DFT results

Compound	Space group	Theory	Remark	Net moment [μB/atom]
CsSbP₂S₆	P3	r2SCAN+rVV10	-	0.00
CdGaSbS	Pmn2₁	r2SCAN+rVV10	-	0.00
Mn-Co-Al-Sn compound Mn₂Co₄AlSn	R3̄m	r2SCAN meta-GGA	-	1.18
Au₃ScO₆ (gold scandium oxide)	C2/m	r2SCAN meta-GGA	-	0.00
AgZnSi3AsP4	P1	r2SCAN meta-GGA	-	0.00
Ca₂NiCuH₆ (calcium nickel copper hydride)	Fm3̄m	r2SCAN meta-GGA	-	0.00
Bi₂Th₂O₆Se	I4/mmm	HSE06 hybrid DFT	-	0.00
Ba-Cu-Sn compound Ba₄Cu₇Sn₁₉	I4̄3m	r2SCAN+rVV10	-	0.00
HgBe₂Te₃ (mercury beryllium telluride)	Fdd2	r2SCAN meta-GGA	-	0.00
RbCo₅S₈ (rubidium cobalt sulfide)	C2/m	r2SCAN meta-GGA	-	0.00
Li-Pt compound Li₂Pt₃	P6₃/mmc	r2SCAN meta-GGA	-	0.00
fluorite-type PrH₂	-	r2SCAN meta-GGA	4f moments left out	0.00
TaVO4	Cmmm	r2SCANh	-	0.00
Sn₂Sb (tin antimonide)	R3̄m	r2SCAN meta-GGA	-	0.00
TlSbO₂	P2/c	r2SCAN meta-GGA	-	0.00
Au2Be3	Cmcm	r2SCAN meta-GGA	-	0.00